Computed values

Formula, Method, Remark, Result
amorphous AsSbSe (atomic ratio As:Sb:Se = 18:22:60), r2SCAN+rVV10, a learned potential made the glass; this method failed its lab check; its conductivities tend to be low, Allen–Feldman κ at 600 K 0.161 W/m-K
amorphous As40Ge18Se42, r2SCAN+rVV10, a learned potential made the glass, gravimetric density 4.487 g/cm³; Young's modulus 21.129 GPa; mean coordination number (MCN) 2.753; average bond distance 2.437 angstrom; per-atom formation energy -0.053 eV/atom
amorphous Al61Hf27Ti12 oxide, r2SCAN with HSE06's shift, a learned potential made the glass, calculated band gap energy by the Tauc method 4.282 eV; index of refraction at 633 nm 1.908
"amorphous Ta–Al–Hf–Si–O (14.5 at.% Ta, 11.8 at.% Al, 4.3 at.% Hf, 2.3 at.% Si and 67.1 at.% O)", r2SCAN+rVV10, a learned potential made the glass, optical relative permittivity ε_opt 3.52; total static dielectric constant 12.2
"amorphous Si–Mg–B–O–N (25.2 at.% Si, 16.4 at.% Mg, 2.7 at.% B, 25.6 at.% O and 30.1 at.% N)", r2SCAN with HSE06's shift, a learned potential made the glass, calculated band gap energy by the Tauc method 4.831 eV; index of refraction at 633 nm 1.801
"amorphous Hf–Al–Si–O (13.8 at.% Hf, 12 at.% Al, 9.5 at.% Si and 64.7 at.% O)", r2SCAN+rVV10, a learned potential made the glass, specific mass 5.57 g/cm³
"amorphous Ta–La–Al–O (23.5 at.% Ta, 3.7 at.% La, 3.4 at.% Al and 69.4 at.% O)", r2SCAN+rVV10, a learned potential made the glass; this method failed its lab check; its conductivities tend to be low, Allen–Feldman κ at 600 K 0.778 W/m-K
amorphous As43Ge27Te30, r2SCAN with HSE06's shift, "a learned potential made the glass; this method failed a lab check: Tauc gap, between like materials", calculated band gap energy by the Tauc method 0.563 eV